Computed values

At the LAK on r2SCAN geometries level, a Ga atom (bonded to 4 O; 3.77 Å from the defect) at an O vacancy (charge +2; the missing O was bonded to 1 Ga and 3 Zn; nearest metals Zn at 1.8 Å, Ga at 2.0 Å, Zn at 2.8 Å, Zn at 2.8 Å and In at 3.5 Å) in low-density amorphous InGaZnO$_{4}$ (5.24 g/cm³) (remark: such values missed their lab check; a learned potential made the glass; includes a lasting rearrangement of the glass) shows a quadrupole coupling C_Q of ⁷¹Ga of -17.5 MHz.